Simulation summary

Formula & Space group & System & Theory & Remark & Result \\
\hline
ZrO$_2$ in the tetragonal P42/nmc structure with Tb replacing 6.25% of the cations, charge-balanced by vacancies on 1.56% of the O sites & - & 0 GPa, Zr$_{30}$Tb$_2$O$_{63}$ quasirandom supercell, single configuration & HSE06 on r2SCAN+rVV10 geometries & the same calculation in r2SCAN+rVV10 missed its lab check & energy relative to the polar orthorhombic Pca2_1 phase 5.4 meV per formula unit \\
fluorinated m-HfO$_2$(-111) slab with F coverage of 18.3 nm⁻² & - & recoil ejection of HfF from the surface, kick 25° from the outward normal at a random open azimuth to the group HfF as a whole, which has 3 Hf-O and 4 Hf-F bonds to the surface and whose Hf lies 1.78 Å below the highest atom, 1.31 nm² cell at 0 K & r²SCAN & - & average QTAIM charge of the O atoms directly bonded to it before the impulse -1.28 e \\
a-In-Ga-O (cation ratio In:Ga = 1:5) & - & O atom (bonded to 1 In and 3 Ga at 1.86 to 2.40 Å), melt-quench model no. 7, without defects & r²SCAN & such values missed their lab check; a learned potential made the glass; the sign means little, as η is near 1 & nuclear quadrupole coupling constant C_Q of ¹⁷O 2.54 MHz; quadrupole asymmetry parameter η 0.93 \\
WC & P-6m2 & structure type WC, equal biaxial tensile strain parallel to (10-10), stress-free along the normal & r²SCAN & - & stored elastic energy when biaxially strained by 0.8% 3.8 meV atom⁻¹; stored elastic energy when biaxially strained by 2% 23.0 meV atom⁻¹; stored elastic energy when biaxially strained by 4% 88.1 meV atom⁻¹; stored elastic energy when biaxially strained by 6% 189.3 meV atom⁻¹; stored elastic energy when biaxially strained by 8% 320.7 meV atom⁻¹; stored elastic energy when biaxially strained by 10% 476.5 meV atom⁻¹ \\
a-Ga-Zn-O (cation ratio Ga:Zn = 1:5) & - & Zn atom (neighbours O at 1.89 and 1.97 Å; H at 1.58 Å; nearest metal Zn at 3.16 Å; 1.58 Å from the defect) at an O vacancy with one H 2.4 Å away (charge 0; as H on metal; the missing O was bonded to 1 Ga and 3 Zn; the metals nearest to the vacant site are Ga at 1.7 Å, Zn at 2.1 Å, Zn at 2.1 Å, Zn at 2.5 Å and Ga at 3.2 Å) & LAK on r2SCAN geometries & not checked against measurements; a learned potential made the glass; the isotropic part lacks core polarization; this form is never the stable one in HSE06 & isotropic value of the ⁶⁷Zn hyperfine A tensor -17.8 MHz; principal value of A(⁶⁷Zn) with the smallest magnitude -11.1 MHz; intermediate-magnitude principal value of the ⁶⁷Zn hyperfine tensor -20.5 MHz; principal value of A(⁶⁷Zn) with the largest magnitude -21.9 MHz \\
gadolinium-doped HfO$_2$, antipolar orthorhombic phase (Pbca), 12.5% of cation sites doped, 3.12% of oxygen sites vacant as compensation & - & 0% biaxial strain relative to the polar phase's (111) plane, lowest-energy orientation for this phase, one Hf$_{28}$Gd$_4$O$_{62}$ SQS cell & r2SCAN+rVV10 & - & Gd effective coordination number 6.7; mean bond length around Gd 2.313 Å; Hf effective coordination number 6.6; mean bond length around Hf 2.125 Å; O effective coordination number 3.4; mean bond length around O 2.137 Å \\
near-interfacial nitrogen vacancy in the Si$_3$N$_4$/GaN(1-100) system & - & 1.3 Å deep in amorphous Si$_3$N$_4$ from interface 2, site coordinated to 3 Si, E$_F$ = 0 measured from the GaN VBM, molecular N$_2$ reference & r²SCAN & one site in one model; not converged with the cell's size; not checked against measurements & formation energy of the defect with charge q = +1 0.02 eV; formation energy of the defect with charge q = -1 6.32 eV \\
an O vacancy with added H near the interface of amorphous HfO2 on amorphous InGaZn4O7 & - & 0.6 Å into the amorphous InGaZn4O7 from interface 1 & HISS & one site in one model; the defect moves or rebonds away from this site; a lower state of another sort isn't counted; a lower structure may be missing; the passivant doesn't stay bonded at the defect; a nearby site is lower; includes a wider rearrangement of the stack; its depth differs with its charge; not checked against measurements & passivation reaction energy at the midgap Fermi level of amorphous InGaZn$_4$O$_7$, chemical potential set by H$_2$ molecules (negative if exothermic) -2.76 eV \\
a-In-Zn-O (cation ratio In:Zn = 2:1) & - & In atom (bonded to 4 O; to 5 O without the defect; 2.34 Å from the defect) at an O vacancy (charge +2; the missing O was bonded to 3 In; nearest metals In at 2.3 Å, In at 2.3 Å, In at 2.4 Å, Zn at 3.1 Å and In at 3.6 Å) & LAK on r2SCAN geometries & such values missed their lab check, which had only other elements; a learned potential made the glass & ¹¹⁵In NMR quadrupolar coupling parameter C_Q 232 MHz \\
amorphous indium gallium zinc oxide with an atomic ratio of In:Ga:Zn = 1:2:1 & - & O atom (of a hydroxyl; neighbours Ga at 1.87 Å (which has 4 O), Zn at 2.02 Å (4 O); H at 0.970 Å; 0.97 Å from the defect) at interstitial H (charge +1; as a hydroxyl; nearest metals Ga at 2.5 Å, Zn at 2.5 Å, Zn at 2.6 Å, In at 2.8 Å and Ga at 3.0 Å) & r²SCAN & such values missed their lab check; a learned potential made the glass; the sign means little, as η is near 1 & nuclear quadrupole coupling constant C_Q of ¹⁷O 7.16 MHz; quadrupole asymmetry parameter η 0.97 \\
single Pb atom on freestanding 1H-phase MoS$_2$ monolayer with both S atoms removed from each of two neighbouring columns & - & at its adsorption site & r2SCAN+rVV10 & - & net Bader charge of Pb 0.60 e; Pb magnetic moment (Hirshfeld) 0.00 Bohr magnetons; M$_{tot}$ 0.0 Bohr magnetons; minimum Pb–S distance 2.95 Å; minimum Pb–Mo distance 2.99 Å \\
4H-SiC & - & Cl substituting for C paired with P substituting for Si, 4H polytype, charge -1, spin 1/2, on the hexagonal site of C and the quasi-cubic site of Si, about C1 symmetry, nucleus: Cl with 2 Si at 2.11 to 2.41 Å, part of the defect, 2.41 Å from the atom with the most spin & DD-PBE0 on HSE06 geometries & - & ³⁵Cl nuclear quadrupole coupling constant e²qQ/h -24.2 MHz; N↑ − N↓ in the atom's Voronoi cell 0.021 electrons \\